Simulation summary

At the r2SCAN level, MgMoN2 (P63/mmc) (-1% uniaxial strain along [0001]) shows a lowest optical phonon at the zone centre (negative if imaginary) of 128.0 cm⁻¹, a mean lattice thermal conductivity at 300 K of 56.72 W/(m K), a lattice thermal conductivity across the c axis at 300 K of 68.37 W/(m K), a lattice thermal conductivity along the c axis at 300 K of 33.40 W/(m K) and a mean lattice thermal conductivity at 300 K with a single isotope of each element of 70.09 W/(m K).
According to PET-OMAD-S (machine-learned potential), Mg3Hf4Zr2N3 (P-1, No. 2) has a formation energy of -0.98 eV/atom.
At the HSE06 level, ZrReS2Te2 (P3m1, No. 156) (remark: doubtful: it includes the strain energy of another functional's geometry) shows a formation energy of -0.60 eV/atom.
At the MACE-MPA-0+D3(BJ) (machine-learned potential) level, BaBiAsB2O7 (R3, No. 146) (remark: doubtful: the cell and its end members may not have kept one structure) shows an energy of mixing from BaAs2B2O7 and BaBi2B2O7 in the R32 structure of -15.45 meV/atom.
At the HSE06 level, Ni2AuGa (P4/mmm) shows a formation energy of -0.22 eV/atom.
At the r2SCAN+SOC level, Pt5Cd (P4/mmm, No. 123) shows a calculated band gap of 0.00 eV.
According to PBEsol, ordered Mg0.5Cd0.5GeAs2 (I-4, No. 82) (+2% uniaxial strain along [100]) (remark: without LO-TO splitting) has a highest zone-center phonon frequency of 289 cm-1.
At the HSE06 level, Nb2Zn (I4/mmm, No. 139) (remark: doubtful: it includes the strain energy of another functional's geometry) shows a formation energy of 0.06 eV/atom.